B<sub>4</sub>PAs<sub>2</sub>Sb (R3m, rhombohedral) by r2SCAN meta-GGA → hole mass (harmonic mean over directions) 0.267 m_e